Computed values

CaV3O7 (No. 62) (temperature: 300, grain: 20) was studied in Boltzmann equation in PET-OMat, on a structure that the potential relaxed and DFT didn't, where its orientationally averaged lattice thermal conductivity κ_lat with grain-boundary scattering (d = 20 nm, T = 300 K, ML potential, BTE) equals 2.09 W/m·K. delta-AlO(OH) (No. 31) (temperature: 300, grain: 20) was studied in Boltzmann equation in PET-MAD, on a structure that the potential relaxed and DFT didn't, where its orientationally averaged lattice thermal conductivity κ_lat with grain-boundary scattering (d = 20 nm, T = 300 K, ML potential, BTE) equals 12.23 W/m·K. forsterite (Mg2SiO4) (temperature: 300, grain: 20) was studied in Boltzmann equation in PET-MAD, on a structure that the potential relaxed and DFT didn't, where its orientationally averaged lattice thermal conductivity κ_lat with grain-boundary scattering (d = 20 nm, T = 300 K, ML potential, BTE) equals 4.55 W/m·K. LiAl(CO3)2 (R-3) (temperature: 300, grain: 20) was studied in Boltzmann equation in PET-MAD, on a structure that the potential relaxed and DFT didn't, where its orientationally averaged lattice thermal conductivity κ_lat with grain-boundary scattering (d = 20 nm, T = 300 K, ML potential, BTE) equals 4.87 W/m·K. Within Boltzmann equation in PET-MAD, on a structure that the potential relaxed and DFT didn't, AgZn2InS4 (No. 82) (temperature: 300, grain: 20) is found to have an orientationally averaged lattice thermal conductivity κ_lat with grain-boundary scattering (d = 20 nm, T = 300 K, ML potential, BTE) of 1.10 W/m·K. Within Boltzmann equation in PET-MAD, on a structure that the potential relaxed and DFT didn't, Zn3BeS4 (I-42m) (temperature: 300, grain: 20) is found to have an orientationally averaged lattice thermal conductivity κ_lat with grain-boundary scattering (d = 20 nm, T = 300 K, ML potential, BTE) of 3.01 W/m·K. InAs (No. 136) (temperature: 300, grain: 20) was studied in Boltzmann equation in PET-MAD, on a structure that the potential relaxed and DFT didn't, where its orientationally averaged lattice thermal conductivity κ_lat with grain-boundary scattering (d = 20 nm, T = 300 K, ML potential, BTE) equals 2.36 W/m·K.